DFT results

At the PET-OMat-S (machine-learned potential) level, monoclinic NbTe2 (-1.5% isotropic strain within the (100) plane) shows a strain energy per atom of 2.551 meV atom⁻¹ and an average in-plane stress (σxx + σyy)/2 (tensile > 0) of -1.053 GPa.
At the r²SCAN level, Pb3HgTe4 [P1] (P1 order with 46% unlike pairs) shows a calculated band gap of 0.7 eV.
At the rev-vdW-DF2 level, Te2PtS6 [No. 12] shows a mean atomic volume of 23 Å³ per atom.
At the r²SCAN level, ScBiSb2S3Te3 [No. 6] shows an optical transition energy (median) of 2.746 eV.